DFT results

With r2SCAN+rVV10, we obtain for C6H10N4 in P2_1/c, No. 14 an electron effective mass m* of 2.00 m_e.
Calculations on Sr3PtCu in P21/m with r²SCAN yield a calculated E_gap with SO coupling of 0.00 eV.
With r²SCAN, we obtain for CaAu2Zn9 in I4_1/amd, No. 141 an unscreened Drude plasma frequency ħω_p of 4.28 eV, a smallest principal value of unscreened ħω_p of 3.56 eV, a first (lowest) plasmon energy of 11.10 eV, a −ε′/ε″ (633 nm) of 0.58, an αs (opaque sample) of 29 % and a luminous transmittance of a 10 nm thick film of 17 %.
With r²SCAN, we obtain for YMnFeB2 in I-4m2, No. 119 a net spin moment of 0.00 μ_B/atom.
Calculations on LiUI4Br2 in C2/m, No. 12 with r2SCAN+rVV10 yield a me* (DOS) of 5.7 m_e, a conduction-band effective DOS at 300 K of 3.4e+20 per cm³, a CB1–CB2 separation within the CBM spin channel of 0.04 eV, a hole mass of 2.3 m_e, a hole density-of-states effective mass of 3.1 m_e and a VB effective density of states at 300 K of 1.4e+20 per cm³.
Calculations on Hf3ZrO8 in I-42m, No. 121 with r²SCAN yield a bulk modulus of elasticity of 191 GPa.
With r²SCAN, we obtain for Li2GdIO6 in R-3, No. 148 a second-order elastic constant C11 of 199 GPa, a second-order elastic constant C12 of 53.0 GPa, a second-order elastic constant C13 of 79.5 GPa, a second-order elastic constant C33 of 189 GPa, a second-order elastic constant C44 of 72.2 GPa and a second-order elastic constant C14 of -21.8 GPa.
Calculations on FePd5As in P4/mmm, No. 123 with r²SCAN yield an E_f of -0.30 eV atom⁻¹.
With HSE06, we obtain for PbMnTeO6 in P312, No. 149 a calculated minimum direct energy gap of 3.01 eV and a calculated E_gap with SO coupling of 2.47 eV.
Calculations on C10H17BN4O5 in P2_1, No. 4 with HSE06 yield a calculated E_gap of 4.69 eV.
Calculations on Cu5Ge2 in R3m, No. 160 with r²SCAN yield an unscreened Drude plasma frequency ħω_p of 7.48 eV, a smallest principal value of unscreened ħω_p of 7.20 eV, a first (lowest) plasmon energy of 15.27 eV, a −ε′/ε″ (633 nm) of 1.1, an αs (opaque sample) of 28 % and a luminous transmittance of a 10 nm thick film of 46 %.
Calculations on Co5Ga in C2/m, No. 12 with r²SCAN yield a magnetic polarization J of 1.46 T and a DOS spin polarization at EF of -58 %.
Calculations on AuZn6Ga in P-1 with r²SCAN yield an Au-5d N(EF) per eV per Au atom of 0.055, a Zn-3d N(EF) per eV per Zn atom of 0.007, a Ga-4s N(EF) per eV per Ga atom of 0.058 and a Ga-4p N(EF) per eV per Ga atom of 0.36.
Calculations on Ti3IrS8 in R-3m, No. 166 with r2SCAN+rVV10 yield an Im ε_inter at ħω = 0.5 eV of 1.6, an Im ε_inter at ħω = 0.75 eV of 8.0, an Im ε_inter at ħω = 1 eV of 12, an Im ε_inter at ħω = 1.25 eV of 6.4, an Im ε_inter at ħω = 1.5 eV of 7.5 and an Im ε_inter at ħω = 2 eV of 6.9.
With r²SCAN, we obtain for Ti3Au2In3 in P-62m, No. 189 an unscreened Drude plasma frequency ħω_p of 2.70 eV, a first (lowest) plasmon energy of 12.70 eV, an αs (opaque sample) of 44 %, a luminous transmittance of a 10 nm thick film of 23 % and an absorptive part ε2 of the interband dielectric function averaged from 800 to 2500 nm of 41.
With r²SCAN, we obtain for Pd7Al2Sn in I4/mmm, No. 139 a calculated E_gap of 0.00 eV.